Relaxed structures from a DFT study of these cases:
- an As vacancy with added H near the interface of Al2O3 on As-terminated GaAs(001)
- an As vacancy near the interface of Al2O3 on As-terminated GaAs(001)

They can include metastable forms and reference structures, such as a clean host or a free molecule. Learned potentials proposed many of the starting structures, and made any amorphous part.

A periodic cell (Al56As55Ga48H5O78), relaxed in r2SCAN:
242
Lattice="11.3358 0 0 0 11.3358 0 -0.0883 -0.3394 31.3893" pbc="T T T"
As 9.639 3.471 0.067
As 3.646 3.522 0.286
As 1.141 6.533 0.277
As 7.562 7.315 0.304
As 0.885 0.401 0.386
H 0.077 5.48 0.538
As 10.341 10.022 0.561
As 4.878 10.151 0.75
As 6.588 0.589 0.922
Ga 8.606 5.295 1.397
Ga 11.193 2.526 1.623
Ga 5.41 2.686 1.748
Ga 2.732 5.283 1.696
Ga 0.066 8.083 1.809
Ga 5.934 8.188 1.881
Ga 2.784 11.03 1.882
Ga 8.605 10.95 2.082
As 7.106 3.984 2.995
As 4.274 6.749 3.046
As 9.876 6.691 3.117
As 1.348 3.862 3.156
As 1.479 9.493 3.245
As 4.159 1.176 3.278
As 9.973 1.17 3.295
As 7.182 9.547 3.455
Ga 5.691 5.34 4.485
Ga 8.451 2.592 4.563
Ga 11.31 5.313 4.551
Ga 2.913 8.089 4.606
Ga 0.05 10.984 4.622
Ga 2.756 2.561 4.672
Ga 8.599 8.056 4.708
Ga 5.645 11.056 4.652
As 7.096 1.137 6.011
As 9.895 3.945 6.018
As 4.275 3.965 5.985
As 1.442 6.701 5.986
As 7.08 6.693 6.027
As 4.26 9.578 6.024
As 9.996 9.556 6.044
As 1.423 1.069 6.064
Ga -0.018 2.502 7.416
Ga 5.673 2.544 7.416
Ga 2.862 5.341 7.429
Ga 0.083 8.144 7.434
Ga 5.707 8.175 7.411
Ga 8.539 11.012 7.39
Ga 8.502 5.324 7.465
Ga 2.859 10.997 7.462
As 4.29 1.107 8.841
As 9.935 1.079 8.837
As 1.429 3.909 8.819
As 4.288 6.773 8.826
As 9.954 6.758 8.833
As 7.131 9.598 8.812
As 7.093 3.91 8.873
As 1.464 9.563 8.872
Ga 2.849 2.513 10.247
Ga 0.013 5.317 10.239
Ga 5.692 5.37 10.25
Ga 8.553 8.193 10.239
Ga 0.018 10.985 10.245
Ga 5.745 11.04 10.231
Ga 8.524 2.484 10.259
Ga 2.919 8.181 10.276
As 1.447 1.06 11.634
As 4.272 3.963 11.65
As 1.468 6.73 11.617
As 7.163 1.066 11.71
As 9.91 3.921 11.666
As 7.147 6.766 11.657
As 4.361 9.626 11.654
As 9.926 9.603 11.691
Ga -0.028 2.44 13.009
Ga 5.74 2.567 13.012
Ga 0.054 8.143 12.994
Ga 2.936 11.042 13.05
Ga 2.827 5.336 13.093
Ga 8.521 5.359 13.121
Ga 5.821 8.248 13.06
Ga 8.552 10.991 13.214
As 1.462 9.595 14.343
As 4.341 1.209 14.424
As 1.401 3.795 14.407
As 4.303 6.911 14.413
As 10.042 6.731 14.454
As 9.966 1.129 14.579
As 7.098 3.92 14.578
As 7.149 9.548 14.681
Ga 5.264 5.105 15.665
Ga 11.268 5.1 15.849
Ga 2.855 2.508 15.918
Ga 2.833 8.283 15.875
Ga 0.213 11.071 15.851
Ga 5.698 11.16 15.905
Ga 8.893 8.262 15.97
Ga 8.544 2.515 16.08
As 1.938 6.171 16.935
H 8.295 7.14 17.062
As 10.64 9.333 17.191
As 3.747 10.244 17.16
As 1.949 0.682 17.335
As 3.716 4.425 17.37
As 7.109 1.037 17.502
As 9.937 3.901 17.489
H 6.076 2.137 17.741
Al 8.586 5.814 18.223
H 1.533 6.442 18.361
Al 10.033 9.808 19.435
Al 4.19 10.281 19.564
O 9.59 6.127 19.707
O 8.382 10.139 20.023
O 5.292 0.339 20.064
Al 6.996 6.22 20.107
O 10.916 8.286 20.072
O 4.946 8.897 20.229
O 2.488 10.409 20.154
Al 7.23 0.124 20.297
O 2.652 1.998 20.311
O 2.29 7.49 20.265
Al 1.213 9.067 20.412
O 0.002 10.658 20.44
Al 1.405 0.588 20.468
O 8.159 1.679 20.538
O 5.384 3.214 20.488
Al 4.367 1.764 20.625
O 0.182 1.979 20.586
O 0.282 4.683 20.624
O 5.199 6.123 20.562
Al 4.082 7.518 20.702
O 2.772 4.675 20.808
O 7.799 4.684 20.816
Al 1.516 5.947 20.822
Al 1.442 3.297 20.946
Al 9.77 4.809 20.944
O 7.788 7.61 20.933
Al 7.123 3.105 20.97
Al 9.625 7.442 21.024
Al 4.493 4.637 21.225
Al 9.912 1.674 21.281
Al 7.794 9.167 21.846
O 9.612 3.271 22.053
O 7.194 10.895 22.094
O 9.836 6.078 22.224
O 9.559 8.96 22.169
O 1.071 9.085 22.188
O 1.673 0.621 22.325
O 4.333 1.591 22.39
Al 10.911 10.156 22.386
O 10.083 0.431 22.502
O 1.32 6.385 22.544
O 3.785 7.609 22.463
O 6.93 2.759 22.707
O 1.414 3.45 22.895
O 4.76 4.424 22.919
Al 2.1 7.932 23.009
Al 3.29 0.324 23.064
O 3.942 10.135 23.096
O 6.648 8.536 23.199
Al 4.9 8.764 23.253
Al 8.519 3.033 23.448
Al 5.371 2.475 23.53
Al 1.294 1.818 23.61
Al 7.491 0.193 23.749
Al 1.281 5.067 23.721
Al 9.524 5.917 23.925
O 11.187 10.355 24.195
O 8.598 1.527 24.283
O 5.965 0.83 24.401
O 8.469 4.494 24.378
O 2.685 1.121 24.534
O 8.714 7.366 24.465
Al 10.011 0.403 24.575
O 11.251 1.817 24.648
Al 4.566 4.994 24.629
O 2.733 5.548 24.63
O 8.633 10.401 24.584
O 11.079 5.35 24.686
O 2.028 8.447 24.693
Al 6.697 7.639 24.832
O 4.906 8.205 24.946
O 4.92 3.254 25.01
O 6.254 5.896 25.034
Al 9.08 8.865 25.341
Al 0.75 9.504 25.391
Al 3.469 8.955 25.797
Al 7.478 4.872 25.853
Al 5.583 0.295 26.049
O 4.203 10.549 26.027
Al 2.817 0.517 26.221
O 7.538 8.494 26.274
O 10.697 8.732 26.287
Al -0.046 1.975 26.427
Al 2.715 5.997 26.404
O 1.843 10.344 26.417
O 10.274 0.507 26.541
O 4.135 5.004 26.526
Al 10.806 5.102 26.504
O 8.975 5.599 26.627
Al 4.714 3.348 26.771
O 4.441 1.473 26.878
O 1.682 1.862 26.854
O 6.972 0.011 26.973
O 10.594 3.455 27.016
O 6.546 3.811 26.987
O 1.118 5.588 26.994
O 3.153 7.652 26.98
Al 7.69 8.387 27.997
Al 11.1 8.669 28.103
Al 10.311 0.296 28.308
Al 8.82 5.644 28.406
O 3.751 3.129 28.455
O 7.404 6.72 28.499
Al 1.703 2.341 28.598
O 9.389 8.582 28.625
Al 6.931 0.116 28.685
O 10.533 5.506 28.7
O 1.025 7.609 28.692
O 0.174 10.319 28.689
Al 4.431 1.373 28.774
O 11.185 1.752 28.767
Al 6.806 3.553 28.757
Al 2.947 7.691 28.77
O 8.472 4.011 28.909
Al 1.031 5.726 28.918
O 5.132 -0.254 29.039
O 6.228 1.913 29.017
O 2.646 0.87 29.092
Al 10.528 3.527 29.083
O 2.898 5.882 29.09
O 8.788 -0.015 29.153
O 1.053 3.882 29.174
O 4.83 7.766 29.312
O 7.088 9.503 29.251
O 5.656 4.844 29.42
O 2.937 9.409 29.395
Al 3.896 4.48 29.644
Al 1.739 10.719 29.561
Al 6.1 6.554 29.752
Al 4.756 9.522 29.753
Al 8.786 9.687 29.979
H 6.883 0.41 30.858

A periodic cell (Al56As55Ga48H5O78), relaxed in r2SCAN:
242
Lattice="11.3358 0 0 0 11.3358 0 -0.0883 -0.3394 31.3893" pbc="T T T"
As 9.627 3.471 0.051
As 3.637 3.524 0.282
As 1.111 6.527 0.268
As 7.552 7.317 0.312
As 0.875 0.407 0.382
H 0.048 5.474 0.528
As 10.332 10.03 0.565
As 4.86 10.161 0.746
As 6.571 0.595 0.921
Ga 8.583 5.291 1.392
Ga 11.169 2.527 1.622
Ga 2.709 5.283 1.687
Ga 5.389 2.685 1.754
Ga 0.04 8.081 1.806
Ga 5.905 8.19 1.873
Ga 2.76 11.032 1.883
Ga 8.58 10.951 2.08
As 7.078 3.989 2.992
As 4.239 6.757 3.036
As 1.318 3.866 3.146
As 9.843 6.69 3.109
As 1.446 9.496 3.241
As 4.128 1.179 3.276
As 9.94 1.176 3.29
As 7.146 9.55 3.447
Ga 5.655 5.349 4.477
Ga 11.274 5.314 4.545
Ga 8.415 2.594 4.562
Ga 2.873 8.09 4.604
Ga 0.009 10.985 4.619
Ga 5.606 11.056 4.648
Ga 2.718 2.563 4.667
Ga 8.551 8.051 4.699
As 7.05 1.144 6.003
As 4.232 3.978 5.969
As 9.853 3.953 6.012
As 1.394 6.706 5.979
As 7.026 6.702 6.03
As 4.213 9.586 6.018
As 9.939 9.555 6.026
As 1.377 1.078 6.057
Ga 11.269 2.508 7.415
Ga 5.626 2.561 7.402
Ga 2.816 5.346 7.421
Ga 0.015 8.143 7.418
Ga 5.64 8.182 7.419
Ga 8.48 11.005 7.377
Ga 8.454 5.33 7.461
Ga 2.809 11.006 7.456
As 4.232 1.135 8.822
As 9.875 1.071 8.815
As 1.384 3.918 8.812
As 4.208 6.787 8.834
As 9.897 6.763 8.835
As 1.383 9.574 8.842
As 7.061 9.611 8.813
As 7.04 3.921 8.864
Ga 8.461 2.465 10.234
Ga -0.029 5.324 10.236
Ga 5.638 5.391 10.239
Ga 8.47 8.188 10.236
Ga 11.288 10.988 10.235
Ga 5.675 11.075 10.221
Ga 2.801 2.531 10.252
Ga 2.787 8.183 10.266
As 1.38 1.067 11.629
As 9.88 3.879 11.616
As 4.22 3.987 11.64
As 4.214 9.677 11.582
As 7.091 1.092 11.715
As 1.36 6.75 11.667
As 7.072 6.776 11.657
As 9.849 9.616 11.677
Ga 11.278 2.451 13.027
Ga 5.687 2.615 13.03
Ga 8.481 5.277 13.049
Ga 11.183 8.105 13.046
Ga 5.652 8.31 12.955
Ga 2.802 5.37 13.098
Ga 2.839 11.058 13.067
Ga 8.481 10.989 13.198
As 4.263 1.25 14.415
As 1.389 3.821 14.407
As 4.267 6.93 14.36
As 1.359 9.522 14.373
As 7.026 3.982 14.542
As 9.816 6.689 14.484
As 9.879 1.148 14.622
As 6.976 9.587 14.555
Ga 0.363 -0.073 15.676
Ga 11.254 5.156 15.804
Ga 5.86 5.797 15.849
Ga 5.654 -0.124 15.852
Ga 2.964 2.7 15.938
Ga 7.883 7.682 15.891
Ga 2.857 8.286 15.854
Ga 8.462 2.671 16.074
As 1.994 6.188 16.921
As 3.733 10.276 17.147
As 1.939 0.724 17.349
As 3.936 4.63 17.304
As 9.862 8.51 17.255
As 7.106 1.059 17.46
As 9.929 4.023 17.504
H 6.048 2.116 17.773
Al 9.256 6.3 18.164
H 1.554 6.456 18.345
H 7.426 6.336 18.61
Al 10.007 9.608 19.445
Al 4.248 10.279 19.543
O 9.653 6.144 19.866
O 5.345 0.331 20.075
O 8.418 10.111 20.128
Al 7.164 6.233 20.232
O 11.053 8.206 20.165
O 5.026 8.894 20.187
O 2.557 10.418 20.155
Al 7.261 0.104 20.337
O 2.699 1.995 20.287
O 2.392 7.498 20.276
O 0.042 10.602 20.331
Al 1.436 0.581 20.407
Al 1.304 9.072 20.435
O 8.204 1.653 20.525
O 5.438 3.203 20.477
Al 4.411 1.761 20.617
O 0.225 1.977 20.556
O 0.356 4.684 20.631
O 5.342 6.126 20.561
O 7.857 4.651 20.741
Al 4.186 7.514 20.694
O 2.848 4.686 20.814
Al 1.592 5.96 20.812
Al 7.175 3.078 20.949
Al 1.508 3.295 20.936
Al 9.856 4.772 20.988
O 7.907 7.604 21.037
Al 9.959 1.649 21.25
Al 4.574 4.643 21.203
Al 9.754 7.421 21.188
Al 7.888 9.2 21.881
O 9.652 3.242 22.044
O 7.232 10.908 22.139
O 9.662 8.961 22.231
O 1.172 9.123 22.207
O 1.696 0.617 22.292
O 9.901 6.008 22.315
O 4.363 1.595 22.384
Al 11.007 10.173 22.401
O 10.156 0.421 22.475
O 1.375 6.399 22.54
O 3.876 7.607 22.458
O 6.977 2.759 22.691
O 1.455 3.45 22.886
O 4.828 4.429 22.904
Al 3.315 0.317 23.04
Al 2.184 7.935 23.008
O 3.996 10.139 23.08
O 6.715 8.557 23.222
Al 4.966 8.779 23.265
Al 8.563 3.011 23.443
Al 5.41 2.483 23.517
Al 1.318 1.812 23.588
Al 1.32 5.073 23.719
Al 7.528 0.187 23.788
Al 9.569 5.881 24.012
O 11.26 10.378 24.206
O 8.649 1.51 24.279
O 6.004 0.849 24.41
O 8.503 4.457 24.392
O 2.701 1.102 24.515
O 8.758 7.356 24.477
Al 10.061 0.396 24.592
O -0.052 1.827 24.641
Al 4.609 4.997 24.616
O 2.781 5.553 24.619
O 8.692 10.393 24.596
O 11.139 5.339 24.731
O 2.087 8.446 24.693
Al 6.745 7.635 24.842
O 4.94 3.254 24.999
O 6.297 5.89 25.027
O 4.956 8.207 24.953
Al 9.124 8.854 25.353
Al 0.805 9.499 25.396
Al 3.518 8.955 25.806
Al 7.503 4.85 25.855
O 4.241 10.555 26.01
Al 5.611 0.308 26.052
Al 2.846 0.516 26.211
O 7.579 8.496 26.279
O 10.744 8.727 26.283
Al -0.005 1.982 26.419
Al 2.763 6.001 26.397
O 1.887 10.337 26.431
O 10.317 0.512 26.538
O 4.182 5.012 26.52
Al 10.859 5.106 26.561
O 8.997 5.594 26.609
Al 4.737 3.349 26.765
O 4.463 1.478 26.875
O 1.718 1.864 26.851
O 7.004 0.022 26.966
O 10.624 3.447 27.027
O 6.569 3.796 26.986
O 1.186 5.574 27.011
O 3.195 7.652 26.983
Al 7.719 8.393 28.003
Al 11.134 8.67 28.104
Al 10.346 0.301 28.305
Al 8.842 5.649 28.388
O 3.771 3.134 28.452
O 7.43 6.725 28.498
Al 1.737 2.347 28.601
O 10.568 5.52 28.637
O 9.421 8.588 28.62
Al 6.959 0.118 28.681
O 1.06 7.61 28.689
O 0.201 10.32 28.687
Al 4.454 1.374 28.774
O 11.224 1.749 28.774
Al 6.831 3.553 28.759
Al 2.978 7.694 28.771
O 8.498 4.019 28.895
Al 1.071 5.729 28.932
O 5.156 -0.256 29.021
O 6.25 1.914 29.018
O 8.819 -0.001 29.142
O 2.673 0.873 29.098
Al 10.554 3.513 29.081
O 2.933 5.89 29.116
O 1.072 3.885 29.181
O 7.125 9.518 29.249
O 4.859 7.78 29.302
O 5.682 4.845 29.416
O 2.955 9.413 29.393
Al 1.759 10.726 29.566
Al 3.925 4.479 29.653
Al 6.119 6.558 29.749
Al 4.767 9.531 29.753
Al 8.819 9.705 29.97
H 6.865 0.42 30.856

A periodic cell (Al56As55Ga48H5O78, charge -1, net moment 1 μB), relaxed in r2SCAN:
242
Lattice="11.3358 0 0 0 11.3358 0 -0.0883 -0.3394 31.3893" pbc="T T T"
As 9.634 3.468 0.054
As 3.647 3.533 0.266
As 1.138 6.537 0.27
As 7.542 7.295 0.304
As 0.876 0.389 0.382
H 0.07 5.48 0.5
As 10.325 10.009 0.548
As 4.862 10.136 0.742
As 6.571 0.576 0.923
Ga 8.586 5.274 1.405
Ga 11.172 2.511 1.627
Ga 2.713 5.269 1.7
Ga 5.391 2.673 1.754
Ga 0.049 8.062 1.818
Ga 5.911 8.165 1.882
Ga 2.766 11.009 1.889
Ga 8.587 10.928 2.085
As 7.09 3.958 3.008
As 4.255 6.726 3.058
As 9.858 6.667 3.127
As 1.333 3.839 3.161
As 9.955 1.148 3.3
As 4.141 1.155 3.285
As 1.458 9.473 3.256
As 7.162 9.521 3.459
Ga 5.672 5.312 4.507
Ga 8.432 2.56 4.589
Ga 11.291 5.284 4.573
Ga 2.89 8.061 4.629
Ga 0.026 10.96 4.644
Ga 2.735 2.533 4.693
Ga 8.573 8.029 4.729
Ga 5.626 11.026 4.673
As 7.078 1.102 6.038
As 4.257 3.932 6.007
As 9.878 3.911 6.042
As 1.422 6.668 6.012
As 4.242 9.544 6.048
As 1.403 1.038 6.087
As 7.06 6.657 6.052
As 9.969 9.53 6.064
Ga 8.512 10.972 7.44
Ga 5.653 2.507 7.454
Ga 11.297 2.463 7.458
Ga 2.845 5.303 7.469
Ga 8.479 5.283 7.505
Ga 0.051 8.111 7.462
Ga 5.683 8.133 7.451
Ga 2.837 10.959 7.498
As 9.913 1.039 8.884
As 4.273 1.063 8.875
As 1.414 3.866 8.857
As 7.073 3.863 8.917
As 4.271 6.728 8.873
As 9.927 6.726 8.864
As 1.436 9.52 8.901
As 7.104 9.548 8.857
Ga 8.498 2.433 10.333
Ga 2.837 2.464 10.299
Ga -0.003 5.289 10.272
Ga 5.68 5.323 10.317
Ga 2.879 8.13 10.324
Ga 8.519 8.136 10.305
Ga -0.008 10.931 10.301
Ga 5.713 10.986 10.291
As 1.429 1.008 11.682
As 4.255 3.905 11.706
As 9.889 3.914 11.697
As 1.449 6.671 11.675
As 7.122 6.716 11.735
As 9.903 9.546 11.749
As 4.302 9.58 11.703
As 7.144 0.985 11.773
Ga 11.284 2.421 13.019
Ga 5.735 2.512 13.072
Ga 0.012 8.063 13.057
Ga 5.746 8.198 13.126
Ga 2.887 10.982 13.145
Ga 2.828 5.283 13.178
Ga 8.516 5.31 13.232
Ga 8.523 10.899 13.322
As 1.421 9.482 14.445
As 4.336 1.139 14.486
As 1.397 3.717 14.462
As 4.32 6.781 14.494
As 9.992 1.098 14.584
As 7.064 3.861 14.617
As 10.021 6.721 14.584
As 7.134 9.381 14.757
Ga 11.263 5.024 15.902
Ga 2.867 8.164 15.908
Ga 0.181 10.98 15.914
Ga 5.712 11.042 15.919
Ga 2.886 2.469 15.994
Ga 5.596 5.327 16.025
Ga 8.521 2.465 16.079
Ga 8.744 7.998 16.326
As 1.957 6.05 17.006
As 9.66 10.127 17.121
As 3.738 10.158 17.188
As 1.929 0.596 17.383
As 3.75 4.347 17.423
As 7.066 0.997 17.527
As 9.833 3.895 17.565
H 5.963 2.07 17.708
Al 8.761 6.074 17.983
H 1.486 6.309 18.429
H 7.085 6.175 18.599
Al 10.032 9.843 19.404
Al 4.208 10.284 19.567
O 9.461 6.21 19.655
O 10.948 8.309 19.966
O 5.273 0.357 20.056
O 8.376 10.127 20.097
Al 7.227 0.154 20.213
Al 7.048 6.251 20.234
O 2.329 7.539 20.247
O 2.514 10.428 20.173
O 2.652 2.043 20.281
O 4.99 8.933 20.289
Al 1.415 0.622 20.379
Al 1.237 9.103 20.392
O 0.015 10.675 20.421
O 8.17 1.698 20.507
O 0.184 2.015 20.536
O 5.388 3.232 20.463
O 0.28 4.74 20.545
Al 4.362 1.789 20.586
O 5.242 6.149 20.566
O 7.783 4.691 20.736
Al 4.111 7.543 20.699
O 2.776 4.715 20.786
Al 9.766 4.835 20.828
Al 1.532 5.991 20.751
Al 7.124 3.105 20.927
Al 1.438 3.337 20.885
O 7.796 7.658 20.95
Al 9.646 7.5 20.986
Al 9.916 1.709 21.229
Al 4.496 4.654 21.184
Al 7.824 9.258 21.802
O 9.606 3.316 21.991
O 9.834 6.097 22.142
O 9.602 8.992 22.134
O 7.181 10.962 22.077
O 1.074 9.099 22.163
O 1.663 0.649 22.275
Al 10.943 10.21 22.345
O 4.33 1.618 22.36
O 10.097 0.478 22.469
O 1.324 6.413 22.487
O 3.804 7.625 22.457
O 6.933 2.8 22.673
O 1.402 3.481 22.838
O 4.763 4.451 22.883
Al 3.276 0.351 23.016
Al 2.112 7.95 22.977
O 3.917 10.157 23.107
O 6.668 8.594 23.179
Al 4.916 8.809 23.217
Al 8.529 3.07 23.398
Al 5.371 2.504 23.494
Al 1.287 1.849 23.553
Al 7.493 0.239 23.719
Al 1.284 5.096 23.66
Al 9.536 5.949 23.851
O 8.606 1.571 24.25
O 11.202 10.399 24.159
O 8.479 4.534 24.33
O 5.972 0.874 24.383
O 8.737 7.394 24.419
Al 10.018 0.442 24.529
O 2.675 1.152 24.491
O 8.644 10.44 24.55
O 11.257 1.858 24.61
Al 4.565 5.024 24.59
O 11.083 5.38 24.628
O 2.728 5.573 24.587
O 2.026 8.459 24.663
Al 6.7 7.679 24.797
O 4.916 8.242 24.916
O 4.918 3.286 24.976
O 6.261 5.93 24.996
Al 9.09 8.897 25.296
Al 0.757 9.531 25.348
Al 7.489 4.906 25.811
Al 3.473 8.988 25.758
Al 5.587 0.327 26.024
O 4.208 10.581 26.003
Al 2.818 0.546 26.178
O 7.557 8.516 26.24
O 10.704 8.765 26.248
Al -0.037 2.008 26.386
Al 10.808 5.125 26.443
Al 2.708 6.031 26.36
O 1.851 10.368 26.374
O 10.283 0.543 26.507
O 4.128 5.036 26.487
O 8.985 5.624 26.599
Al 4.714 3.381 26.739
O 1.686 1.884 26.826
O 4.444 1.505 26.85
O 3.155 7.681 26.945
O 6.97 0.032 26.952
O 10.604 3.486 26.975
O 6.551 3.846 26.951
O 1.109 5.623 26.956
Al 7.703 8.414 27.967
Al 11.11 8.702 28.064
Al 10.318 0.331 28.273
O 3.751 3.157 28.427
Al 8.828 5.664 28.379
O 7.416 6.747 28.478
Al 1.705 2.365 28.57
O 9.402 8.613 28.59
Al 6.934 0.138 28.665
Al 4.431 1.398 28.749
O 11.188 1.785 28.743
Al 6.808 3.579 28.722
O 10.534 5.526 28.702
O 1.027 7.635 28.66
Al 2.951 7.715 28.736
O 0.18 10.351 28.656
O 8.476 4.029 28.879
Al 1.03 5.752 28.888
O 5.134 -0.231 29.026
O 6.23 1.938 28.986
O 8.797 0.018 29.122
O 2.645 0.895 29.071
Al 10.533 3.556 29.073
O 1.059 3.909 29.144
O 2.897 5.907 29.062
O 7.106 9.53 29.224
O 4.835 7.793 29.28
O 5.655 4.869 29.382
O 2.934 9.432 29.367
Al 1.738 10.745 29.547
Al 3.896 4.503 29.624
Al 6.104 6.577 29.728
Al 4.746 9.544 29.739
Al 8.803 9.721 29.945
H 6.872 0.393 30.857

A periodic cell (Al56As55Ga48H5O78, charge -1, net moment 1 μB), relaxed in r2SCAN:
242
Lattice="11.3358 0 0 0 11.3358 0 -0.0883 -0.3394 31.3893" pbc="T T T"
As 9.632 3.469 0.054
As 3.643 3.532 0.273
As 1.128 6.532 0.274
As 7.541 7.296 0.31
As 0.874 0.393 0.385
H 0.061 5.477 0.516
As 10.327 10.015 0.555
As 4.861 10.14 0.743
As 6.569 0.58 0.923
Ga 8.582 5.276 1.398
Ga 11.169 2.513 1.623
Ga 2.71 5.271 1.697
Ga 5.386 2.674 1.751
Ga 0.044 8.065 1.812
Ga 5.907 8.168 1.878
Ga 2.763 11.011 1.884
Ga 8.583 10.933 2.081
As 7.084 3.962 3
As 4.248 6.732 3.051
As 9.851 6.672 3.118
As 1.325 3.844 3.156
As 1.454 9.475 3.249
As 4.135 1.158 3.28
As 9.948 1.153 3.295
As 7.155 9.527 3.453
Ga 5.665 5.316 4.493
Ga 8.422 2.566 4.574
Ga 11.281 5.29 4.559
Ga 2.882 8.065 4.617
Ga 0.018 10.962 4.629
Ga 2.726 2.537 4.679
Ga 8.566 8.033 4.714
Ga 5.617 11.031 4.659
As 7.066 1.109 6.021
As 4.247 3.938 5.99
As 9.864 3.92 6.025
As 1.411 6.674 5.996
As 7.051 6.665 6.035
As 9.959 9.533 6.048
As 4.231 9.552 6.032
As 1.392 1.043 6.071
Ga 5.64 2.513 7.431
Ga 11.282 2.471 7.429
Ga 2.833 5.308 7.445
Ga 0.04 8.116 7.442
Ga 5.67 8.139 7.426
Ga 8.5 10.979 7.413
Ga 8.469 5.294 7.485
Ga 2.824 10.966 7.476
As 1.398 3.871 8.827
As 4.252 6.738 8.845
As 9.923 6.728 8.848
As 7.092 9.554 8.828
As 9.898 1.05 8.852
As 4.256 1.073 8.851
As 7.053 3.879 8.889
As 1.419 9.53 8.877
Ga 2.811 2.471 10.268
Ga 8.483 2.453 10.285
Ga -0.008 5.287 10.255
Ga 5.655 5.335 10.286
Ga 2.857 8.135 10.29
Ga 8.51 8.148 10.269
Ga -0.023 10.949 10.267
Ga 5.694 10.988 10.252
As 1.41 1.02 11.659
As 7.122 1.011 11.712
As 4.212 3.927 11.671
As 9.881 3.904 11.667
As 1.441 6.677 11.659
As 7.109 6.724 11.69
As 4.272 9.591 11.662
As 9.888 9.567 11.708
Ga 11.272 2.422 13.014
Ga 5.677 2.504 12.998
Ga -0.002 8.086 13.014
Ga 5.725 8.208 13.057
Ga 2.861 10.986 13.114
Ga 2.803 5.291 13.181
Ga 8.509 5.316 13.172
Ga 8.512 10.952 13.248
As 4.291 1.16 14.445
As 1.419 9.472 14.418
As 1.33 3.755 14.473
As 7.067 3.809 14.515
As 4.342 6.794 14.47
As 9.984 6.757 14.524
As 9.989 1.078 14.573
As 7.071 9.485 14.633
Ga 11.173 5.086 15.91
Ga 5.584 5.246 15.916
Ga 2.874 8.168 15.89
Ga 0.152 10.922 15.911
Ga 5.676 11.096 15.892
Ga 8.517 2.449 16.046
Ga 2.842 2.476 15.957
Ga 8.561 8.086 16.121
As 1.941 6.068 16.971
As 9.637 10.04 17.133
Al 7.919 5.928 17.241
As 3.73 10.174 17.172
As 1.904 0.592 17.353
As 3.756 4.357 17.372
As 7.063 1 17.497
As 9.585 4.09 17.515
H 5.982 2.094 17.68
H 1.564 6.369 18.406
H 6.908 6.191 18.586
Al 10.04 9.789 19.437
Al 4.217 10.286 19.565
O 9.285 6.225 19.802
O 10.972 8.278 20.006
O 5.293 0.355 20.058
O 8.4 10.127 20.122
Al 7.379 6.237 20.166
O 2.522 10.434 20.159
Al 7.238 0.127 20.27
O 2.657 2.03 20.274
O 2.377 7.529 20.259
O 5.004 8.947 20.276
Al 1.418 0.616 20.39
Al 1.268 9.081 20.404
O 0.027 10.66 20.416
O 8.187 1.67 20.509
O 0.192 2.014 20.523
O 5.396 3.207 20.461
O 0.299 4.754 20.536
Al 4.364 1.78 20.599
O 5.332 6.14 20.554
Al 4.205 7.512 20.699
O 7.803 4.612 20.778
O 2.815 4.705 20.787
Al 1.573 5.988 20.769
Al 7.121 3.059 20.935
Al 1.455 3.342 20.885
Al 9.768 4.851 20.864
Al 9.656 7.489 21.055
O 7.79 7.694 21.052
Al 9.932 1.705 21.242
Al 4.563 4.677 21.171
Al 7.853 9.263 21.872
O 9.643 3.298 22.02
O 7.197 10.965 22.108
O 9.89 6.084 22.22
O 9.639 9.004 22.179
O 1.116 9.105 22.173
O 1.668 0.642 22.279
O 4.332 1.598 22.369
Al 10.983 10.212 22.36
O 10.129 0.477 22.482
O 1.361 6.411 22.501
O 3.853 7.616 22.462
O 6.944 2.752 22.683
O 1.411 3.48 22.838
O 4.784 4.418 22.885
Al 3.279 0.336 23.03
Al 2.157 7.95 22.978
O 3.905 10.137 23.139
O 6.688 8.642 23.258
Al 4.933 8.806 23.25
Al 8.54 3.06 23.402
Al 5.367 2.514 23.492
Al 1.294 1.848 23.555
Al 1.291 5.094 23.67
Al 7.498 0.245 23.753
Al 9.548 5.934 23.907
O 11.234 10.408 24.173
O 8.623 1.567 24.268
O 8.482 4.514 24.349
O 5.971 0.87 24.401
Al 10.036 0.44 24.532
O 2.675 1.143 24.501
O 8.741 7.383 24.455
O -0.066 1.863 24.619
Al 4.576 5.015 24.59
O 2.742 5.556 24.597
O 8.665 10.441 24.567
O 11.103 5.364 24.669
O 2.038 8.44 24.673
Al 6.704 7.674 24.832
O 4.913 8.223 24.945
O 4.919 3.278 24.988
O 6.267 5.921 25.012
Al 9.094 8.894 25.312
Al 0.771 9.515 25.354
Al 7.491 4.889 25.822
Al 3.475 8.983 25.776
Al 5.592 0.325 26.037
O 4.218 10.575 26.022
Al 2.825 0.534 26.186
O 7.563 8.521 26.265
O 10.714 8.761 26.259
Al -0.022 2.004 26.389
Al 2.721 6.026 26.364
O 1.866 10.347 26.386
O 10.3 0.544 26.521
O 4.14 5.033 26.505
Al 10.825 5.116 26.478
O 8.99 5.606 26.609
Al 4.717 3.377 26.747
O 1.695 1.871 26.843
O 4.448 1.501 26.864
O 6.98 0.037 26.962
O 10.621 3.474 27.008
O 6.554 3.834 26.964
O 1.131 5.613 26.98
O 3.157 7.674 26.962
Al 7.714 8.41 27.986
Al 11.12 8.699 28.072
Al 10.332 0.333 28.284
O 3.753 3.151 28.441
Al 8.833 5.654 28.386
O 7.426 6.743 28.493
Al 1.716 2.36 28.587
O 9.413 8.612 28.605
Al 6.943 0.137 28.673
Al 6.812 3.573 28.733
O 10.543 5.52 28.699
O 1.032 7.631 28.676
Al 2.955 7.711 28.748
O 0.188 10.347 28.667
Al 4.438 1.392 28.756
O 11.205 1.776 28.778
O 8.478 4.025 28.894
Al 1.041 5.748 28.902
O 5.143 -0.236 29.031
O 6.234 1.934 29.004
O 8.808 0.022 29.131
O 2.656 0.89 29.09
Al 10.548 3.545 29.076
O 2.906 5.909 29.094
O 1.07 3.905 29.163
O 7.119 9.531 29.24
O 4.845 7.792 29.287
O 5.66 4.864 29.396
O 2.939 9.427 29.38
Al 3.901 4.499 29.633
Al 1.744 10.742 29.554
Al 6.108 6.572 29.734
Al 4.751 9.542 29.742
Al 8.816 9.728 29.949
H 6.867 0.403 30.859
